First-principles data

At the rVV10 level, C10H4F3NO2S (P2_1/c) (pressurized to 2 GPa) (remark: doubtful) shows an electron effective mass of 6.95 m0. At the DFT-PBEsol level, LiZn2GaO4 (I-42m) shows a B0 of 117 GPa. At the rev-vdW-DF2 level, Br4I2Sn3 (P-3m1) (-1% isotropic strain within the (0001) plane) shows a calculated minimum direct energy gap of 1.804 eV. According to DFT-PBEsol, SrPd4O8 (R-3m) (-3% biaxial strain in the (0001) plane) has a volume per atom of 14.4 Å^3/atom. According to RS-DDH, Sr3Al3Si2SbO14 (P321) has a calculated VBM–CBM gap of 7.44 eV. According to MS1, Co2Cu3W3 (P-62m) has a near-Fermi-level density of states (DOS, window half-width ≈ 0.2 eV) of 0.892 states/eV per atom. According to DFT-r2SCAN, CoFe8PdPt6 (P-1) (pressurized to 10 GPa) has a maximum distance from Pt to its first-shell neighbors of 2.770 Å and a ΔV/V0 of -4.266 %. At the MACE-MPA-0 (machine-learned potential) level, MoN4Ti3 (R-3m) (+2% isotropic strain within the (0001) plane) shows a volume per atom of 9.9 Å^3/atom.